Relaxed structures from a DFT study of a Si dangling bond (backed by three O) near the interface of SiO2 on Si0.5Ge0.5(001) strained to Si

They can include metastable forms and reference structures, such as a clean host or a free molecule. Learned potentials proposed many of the starting structures, and made any amorphous part.

A reaction's end (ClGe44H7O69Si89), relaxed in HSE06:
210
Lattice="10.8886 0 0 0 10.8886 0 0.5626 0.159 30.5215" pbc="T T T"
O 2.859 8.133 0.162
O 8.365 2.645 0.281
Si 4.385 4.135 0.643
Si 1.687 7.06 0.606
Si 3.929 9.293 0.647
Si 1.308 1.194 0.708
Si 7.271 1.521 0.786
Si 7.494 7.325 0.795
Si 9.117 9.089 0.783
Si 9.434 3.76 0.858
Si 2.798 5.383 1.889
Si 8.303 5.471 2.02
Ge 0.128 8.21 1.975
Ge 5.613 8.208 1.965
Si 2.795 10.844 2.018
Ge 5.701 2.777 2.06
Si 8.263 10.805 2.147
Ge 0.109 2.608 2.174
Ge 4.197 6.749 3.327
Ge 4.2 1.365 3.368
Si 1.53 4.063 3.401
Ge 9.704 6.773 3.442
Si 1.479 9.527 3.446
Si 7.006 4.139 3.484
Si 6.866 9.535 3.505
Ge 9.618 1.252 3.569
Si 2.88 2.75 4.797
Ge 5.549 5.418 4.844
Si 2.868 8.159 4.756
Si 8.298 8.177 4.803
Si 8.314 2.751 4.861
Ge 0.167 5.376 4.857
Ge 0.138 10.792 4.939
Ge 5.517 10.883 4.883
Ge 1.543 1.368 6.232
Si 4.185 4.069 6.243
Ge 1.563 6.798 6.222
Ge 6.968 6.809 6.231
Si 4.143 9.496 6.229
Ge 6.957 1.38 6.252
Si 9.655 4.053 6.262
Si 9.601 9.471 6.279
Si 2.865 5.408 7.648
Si 8.297 5.395 7.623
Ge 0.143 8.157 7.642
Ge 5.571 8.203 7.637
Si 2.833 10.841 7.634
Si 8.283 10.853 7.647
Ge 0.153 2.731 7.668
Ge 5.581 2.763 7.658
Ge 4.177 1.349 9.015
Ge 9.644 6.757 9.032
Si 1.504 9.518 9.046
Ge 9.627 1.339 9.067
Si 1.543 4.071 9.055
Si 6.981 4.086 9.059
Ge 4.198 6.799 9.062
Si 6.944 9.539 9.054
Si 2.884 2.738 10.442
Si 2.849 8.204 10.448
Si 8.296 8.164 10.391
Ge 5.552 10.887 10.446
Si 8.3 2.748 10.469
Ge 5.602 5.411 10.469
Ge 11.032 5.378 10.451
Ge 11.02 10.834 10.474
Ge 1.56 1.35 11.848
Ge 1.538 6.777 11.843
Si 9.591 9.475 11.813
Si 4.162 9.57 11.847
Ge 6.913 1.399 11.876
Si 4.218 4.065 11.86
Si 9.657 4.063 11.873
Ge 7.004 6.811 11.864
Ge 11.066 2.726 13.248
Si 2.913 5.41 13.243
Ge 10.957 8.117 13.206
Ge 5.582 8.248 13.185
Si 8.221 10.799 13.17
Si 8.341 5.411 13.275
Si 2.865 10.884 13.315
Ge 5.556 2.791 13.368
Ge 9.609 1.247 14.494
Si 1.589 4.074 14.63
Ge 4.267 6.853 14.609
Si 1.46 9.446 14.55
Si 7.019 4.147 14.728
Ge 9.637 6.776 14.749
Si 6.907 9.54 14.66
Ge 4.169 1.388 14.818
Si 8.372 2.657 15.946
Si 10.936 10.72 15.854
Si 2.806 8.167 15.957
Ge 11.131 5.381 16.068
Ge 5.823 5.719 16.097
Si 8.253 8.231 16.061
Si 3.012 2.995 16.194
Ge 5.615 10.881 16.175
O 1.075 0.857 16.607
Si 10.081 3.603 17.217
Si 4.233 4.601 17.317
Si 9.431 9.745 17.338
Si 7.321 1.166 17.407
Si 1.835 6.572 17.371
Si 3.981 9.59 17.36
Si 0.806 2.006 17.714
O 2.294 2.661 17.682
Ge 6.948 7.179 17.763
O 3.075 5.63 17.881
O 8.421 10.93 17.887
H 3.067 10.541 18.048
O 5.037 3.961 18.576
H 9.656 4.009 18.567
O 6.83 2.015 18.711
O 1.117 7.197 18.689
O 10.005 8.947 18.65
Si 5.356 8.552 18.887
O 11.237 1.262 19.073
Si 6.341 3.419 19.347
O 7.567 4.486 19.378
Si 10.651 7.671 19.417
O 9.611 6.419 19.461
Si 8.031 6.031 19.642
O 5.972 9.852 19.699
O 4.804 7.536 20.059
Si 10.943 1.274 20.654
O 5.856 3.177 20.849
O 11.07 8.162 20.898
O 9.356 1.239 21.021
O 4.685 0.847 21.165
O 0.699 2.634 21.215
O 7.764 6.311 21.231
Si 5.661 10.455 21.174
O 0.697 10.802 21.266
O 3.282 3.005 21.527
Si 4.749 2.373 21.698
Si 4.62 7.716 21.663
O 7.045 10.964 21.804
O 1.621 5.021 21.933
Si 10.912 9.448 21.86
O 3.101 7.304 22.024
O 4.963 9.26 22.024
O 9.323 9.718 22.04
Si 8.6 0.273 22.093
Si 1.817 3.407 22.066
O 5.596 6.761 22.517
Si 7.074 6.14 22.691
Si 2.377 6.126 22.851
O 5.279 2.537 23.214
O 7.007 4.591 23.17
O 0.686 9.158 23.286
O 8.759 0.902 23.564
O 1.572 2.896 23.595
O 3.505 5.271 23.633
H 2.337 1.311 23.92
O 7.838 6.971 23.854
Cl 3.143 0.292 24.027
O 1.393 6.747 23.959
Si 6.236 3.496 24.091
H 1.924 3.409 24.333
Si 0.698 8.104 24.497
O 7.245 2.552 24.922
O 10.097 7.728 24.927
Si 8.106 1.186 25.004
O 5.335 4.299 25.171
Si 3.944 5.1 25.168
Si 8.624 7.213 25.248
O 7.19 10.801 25.451
O 2.734 4.218 25.811
O 1.463 8.726 25.754
O 4.101 6.538 25.858
O 9.34 1.427 26.018
O 8.71 5.801 26.054
O 7.939 8.358 26.172
O 5.425 8.826 26.257
Si 6.874 9.55 26.441
O 0.785 2.661 26.664
H 2.896 10.63 26.686
Si 4.562 7.634 26.955
Si 2.17 9.415 27.034
Si 10.18 2.207 27.146
Si 2.054 3.549 27.12
O 9.392 3.587 27.495
Si 8.994 5.165 27.515
O 3.242 8.31 27.6
O 3.163 2.621 27.827
O 5.336 4.146 27.943
O 6.918 10.169 27.944
O 5.455 6.823 28.046
O 1.639 4.74 28.114
O 1.032 9.822 28.117
O 10.216 6.01 28.193
O 5.4 1.451 28.297
O 10.379 1.142 28.357
O 7.644 5.329 28.38
Si 4.596 2.827 28.538
Si 6.059 5.437 28.627
Si 6.167 0.219 29.025
Si 0.597 5.508 29.073
Si 10.999 10.717 29.095
O 9.86 9.75 29.732
O 1.421 6.688 29.805
O 5.105 10.199 29.845
H 7.766 7.256 29.885
O 7.252 0.891 30.005
O 4.405 3.151 30.114
O 10.898 4.46 30.138
H 2.47 2.225 30.225
O 5.771 5.372 30.226
O 0.942 0.296 30.394

A reaction's end (ClGe44H7O69Si89), relaxed in HSE06:
210
Lattice="10.8886 0 0 0 10.8886 0 0.5626 0.159 30.5215" pbc="T T T"
O 2.905 8.17 0.147
O 8.405 2.694 0.28
Si 4.412 4.182 0.631
Si 1.722 7.105 0.595
Si 1.322 1.209 0.681
Si 3.99 9.309 0.664
Si 7.313 1.563 0.769
Si 7.524 7.35 0.798
Si 9.15 9.114 0.765
Si 9.474 3.801 0.868
Si 2.819 5.414 1.882
Ge 5.731 2.812 2.041
Si 8.333 5.5 2.029
Ge 0.158 8.242 1.971
Ge 5.647 8.213 1.99
Si 2.82 10.87 1.998
Si 8.287 10.831 2.13
Ge 0.133 2.615 2.171
Ge 4.218 6.76 3.337
Ge 4.226 1.395 3.35
Si 1.554 4.08 3.392
Ge 9.736 6.804 3.444
Si 1.51 9.555 3.441
Si 7.032 4.16 3.484
Si 6.899 9.561 3.505
Ge 9.637 1.268 3.568
Si 2.905 2.77 4.792
Si 2.889 8.179 4.757
Si 8.326 8.201 4.808
Si 8.334 2.767 4.861
Ge 0.19 5.391 4.853
Ge 5.57 5.428 4.85
Ge 0.161 10.81 4.937
Ge 5.537 10.907 4.873
Ge 1.565 1.387 6.229
Si 4.205 4.08 6.25
Ge 1.584 6.812 6.222
Ge 6.99 6.827 6.23
Si 4.166 9.516 6.226
Ge 6.975 1.395 6.253
Si 9.676 4.07 6.261
Si 9.627 9.488 6.285
Si 8.314 5.408 7.624
Ge 0.162 8.166 7.647
Ge 5.588 8.217 7.636
Si 2.851 10.854 7.633
Si 8.3 10.866 7.65
Ge 0.171 2.744 7.668
Ge 5.598 2.771 7.665
Si 2.883 5.42 7.651
Ge 4.192 1.357 9.021
Ge 9.66 6.765 9.037
Si 1.523 9.527 9.05
Ge 9.644 1.351 9.07
Si 1.559 4.081 9.059
Si 6.998 4.096 9.063
Ge 4.215 6.812 9.065
Si 6.961 9.549 9.057
Si 2.897 2.745 10.448
Si 8.308 8.169 10.396
Si 8.314 2.756 10.476
Ge 5.615 5.419 10.473
Ge 11.044 5.382 10.459
Si 2.862 8.21 10.456
Ge 11.034 10.841 10.477
Ge 5.562 10.89 10.453
Si 9.604 9.479 11.816
Ge 1.572 1.355 11.854
Ge 6.922 1.403 11.88
Si 4.229 4.073 11.865
Si 9.67 4.066 11.886
Ge 1.549 6.78 11.852
Ge 7.016 6.816 11.871
Si 4.175 9.572 11.859
Ge 10.962 8.116 13.213
Ge 5.589 8.243 13.2
Si 8.227 10.797 13.171
Ge 11.077 2.725 13.261
Si 2.92 5.409 13.255
Si 8.348 5.414 13.286
Si 2.872 10.886 13.324
Ge 5.565 2.795 13.373
Ge 9.613 1.241 14.496
Si 1.6 4.071 14.65
Ge 4.273 6.847 14.627
Si 1.466 9.442 14.558
Si 7.026 4.146 14.739
Si 6.921 9.534 14.668
Ge 4.175 1.395 14.823
Ge 9.643 6.776 14.763
Si 10.937 10.714 15.859
Si 8.383 2.654 15.95
Si 2.807 8.164 15.969
Ge 11.135 5.378 16.083
Ge 5.822 5.704 16.12
Si 8.258 8.226 16.083
Si 3.018 2.988 16.221
Ge 5.627 10.885 16.167
O 1.075 0.876 16.578
Si 10.082 3.6 17.235
Si 3.989 9.603 17.348
Si 7.326 1.165 17.407
Si 4.232 4.593 17.355
Si 1.831 6.573 17.393
Si 9.436 9.743 17.36
Si 0.803 1.99 17.72
O 2.293 2.644 17.705
Ge 6.946 7.167 17.785
O 3.07 5.628 17.9
O 8.419 10.927 17.896
H 3.077 10.555 18.038
O 5.024 3.971 18.633
H 9.632 4.007 18.577
O 6.821 2.016 18.703
O 1.105 7.195 18.709
O 9.996 8.944 18.679
Si 5.334 8.547 18.882
O 11.227 1.19 19.047
Si 6.325 3.394 19.387
Si 10.64 7.664 19.445
O 7.544 4.47 19.451
O 9.598 6.411 19.486
Si 8.021 6.018 19.677
O 5.947 9.821 19.735
O 4.715 7.529 20.015
Si 10.934 1.215 20.63
O 5.84 3.067 20.875
O 11.054 8.146 20.93
O 9.345 1.147 20.986
O 0.666 2.589 21.169
Si 5.66 10.369 21.236
O 4.667 0.746 21.302
O 7.762 6.321 21.266
O 0.725 10.77 21.265
O 3.255 2.908 21.516
Si 4.547 7.647 21.623
Si 4.719 2.301 21.74
O 1.627 4.94 21.839
O 7.063 10.848 21.848
Si 10.959 9.432 21.904
O 3.022 7.267 21.991
Si 8.611 0.24 22.121
Si 1.787 3.327 22.051
O 4.956 9.157 22.056
O 9.386 9.712 22.174
O 5.493 6.613 22.41
Si 6.988 6.081 22.675
Si 2.319 6.05 22.785
O 6.974 4.521 23.123
O 5.208 2.499 23.27
O 0.811 9.127 23.302
O 8.737 0.987 23.538
O 1.505 2.852 23.563
O 3.458 5.247 23.605
O 1.276 6.62 23.866
O 7.591 6.928 23.915
Si 6.192 3.483 24.098
H 1.948 3.27 24.305
Si 0.602 7.975 24.411
O 9.935 7.705 24.605
Si 8.111 1.229 24.997
O 7.198 2.562 24.956
O 5.319 4.351 25.149
Si 3.915 5.135 25.136
Si 8.542 7.204 25.191
O 7.234 10.812 25.429
O 2.733 4.257 25.819
O 4.069 6.598 25.791
O 1.218 8.386 25.834
Cl 2.764 10.873 25.774
O 9.349 1.494 26
O 8.754 5.827 26.029
O 7.979 8.373 26.169
O 5.471 8.845 26.222
Si 6.913 9.57 26.424
O 0.781 2.727 26.71
Si 4.548 7.687 26.887
Si 2.012 9.329 26.862
Si 10.171 2.261 27.15
Si 2.066 3.602 27.134
O 9.367 3.632 27.515
Si 9 5.217 27.508
O 3.231 8.443 27.476
O 3.192 2.683 27.829
O 5.376 4.174 27.929
O 6.953 10.201 27.921
O 5.38 6.857 28.014
O 0.999 9.891 27.984
O 1.671 4.8 28.128
O 10.228 6.046 28.198
O 10.349 1.175 28.348
O 5.436 1.482 28.312
O 7.635 5.44 28.339
H 3.069 0.492 28.521
Si 4.632 2.864 28.534
Si 6.048 5.497 28.599
Si 6.232 0.253 29.021
Si 11.004 10.748 29.045
H 3.225 10.803 28.956
Si 0.618 5.564 29.076
O 9.905 9.75 29.704
O 1.441 6.759 29.791
H 7.783 7.279 29.892
O 5.245 10.199 29.893
O 7.336 0.948 29.964
O 4.436 3.191 30.108
H 2.481 2.286 30.237
O 10.938 4.524 30.159
O 5.773 5.43 30.202
O 0.972 0.322 30.331
